First-principles data

Compound, Symmetry, Case, Method, Site-projected net spin of p character (PAW sphere) [electrons]
monoclinic HfO2, P21/c, "Lu on Hf's site next to interstitial Cu, charge +1, spin 1/2, about C1 symmetry, nucleus: O with 1 Cu at 1.90 Å, 2 Hf at 2.13 to 2.15 Å and 1 Lu at 2.28 Å, 1.9 Å from the atom with the most spin", HSE06, 0.077
gallium mononitride (GaN), -, "(Si_Ga–Li_Ga) defect complex, charge +1, spin 1, about C1 symmetry, nucleus: N with 3 Ga at 1.90 to 1.92 Å and 1 Li at 1.93 Å, 3.37 Å from the atom with the most spin", HSE06, 0.057
corundum (aluminum(III) oxide), -, "Ni_Al defect, charge -2, spin 1/2, about C1 symmetry, nucleus: O with 3 Al at 1.79 to 1.90 Å and 1 Ni at 2.24 Å, 2.24 Å from the atom with the most spin", HSE06, 0.015